DFT results

We ran DFT-PBEsol on Y2In2AlN5 in R-3m (+3% biaxial strain in the (0001) plane, other dimensions held) and found that its mean nearest-neighbor separation is 2.346 Å, its minimum first-shell distance around N is 2.262 Å and its d_max from N to its first coordination shell is 2.408 Å. When Zn4SeTe3 in Pmm2 (on the lattice of Mn4SeTe3) is calculated with rev-vdW-DF2, the mean nearest-neighbor separation is 2.632 Å and the avg. NN distance at the Zn site (8 neighbors) is 2.762 Å. When Ga3AlO6 in Cm (+2.25% shear strain between [100] and [010]) is calculated with DFT-PBEsol, the mean nearest-neighbor separation is 1.856 Å, the minimum first-shell distance around O is 1.834 Å and the d_max from O to its first coordination shell is 2.078 Å. When ordered GaTe0.5Se0.5 in R3m, #160 is calculated with PBE+D3(BJ), the mean nearest-neighbor separation is 2.513 Å, the lattice parameter a is 3.937 Å, the unit-cell parameter c is 24.15 Å and the avg. NN distance at the Ga site (4 neighbors) is 2.548 Å. When ordered Sn0.6Ge0.4 in R-3m, #166 (in the unit cell of Pb3Ge2) is calculated with rVV10, the mean nearest-neighbor separation is 3.153 Å and the avg. NN distance at the Sn site (12 neighbors) is 3.482 Å. We ran DFT-PBE on CsAg3O2 in P-3m1, #164 (+1.6% biaxial (0001) strain at constant perpendicular cell length) and found that its mean nearest-neighbor separation is 2.369 Å, its minimum first-shell distance around Cs is 3.780 Å and its d_max from Cs to its first coordination shell is 4.102 Å. When TiTaC2 in R-3m, #166 ([1-100] axis strained by +1.6%, remaining dimensions unchanged) is calculated with DFT-PBEsol, the mean nearest-neighbor separation is 2.187 Å, the minimum first-shell distance around Ta is 2.197 Å and the d_max from Ta to its first coordination shell is 2.236 Å. We ran DFT (LDA) on RhCo3Ni4Al8 in P4/mmm (+0.75% shear strain between [110] and [001]) and found that its mean nearest-neighbor separation is 2.438 Å, its minimum first-shell distance around Rh is 2.530 Å and its d_max from Rh to its first coordination shell is 2.983 Å. When HfNb3O8 in Immm, #71 (-2.4% biaxial (001) strain at constant perpendicular cell length) is calculated with DFT-r2SCAN, the mean nearest-neighbor separation is 1.983 Å, the minimum first-shell distance around Nb is 1.944 Å and the d_max from Nb to its first coordination shell is 2.128 Å. We ran DFT-PBE on CdHg2SeTe2 in P3m1 (+1.8% shear strain between [1-100] and [11-20]) and found that its mean nearest-neighbor separation is 2.789 Å, its minimum first-shell distance around Hg is 2.719 Å and its d_max from Hg to its first coordination shell is 2.861 Å. We ran DFT-PBEsol on a sheet of TiSTe and found that its mean nearest-neighbor separation is 2.516 Å, its out-of-plane distance between the outermost atoms is 3.763 Å, its lattice parameter a is 3.420 Å, its lattice constant b is 6.096 Å and its average distance from the Ti site to its first coordination shell is 2.404 Å. We ran DFT-PBE on delta-MoN in P63mc (+1% biaxial strain in the (0001) plane, other dimensions held) and found that its mean nearest-neighbor separation is 2.158 Å, its minimum first-shell distance around Mo is 2.145 Å and its d_max from Mo to its first coordination shell is 2.242 Å.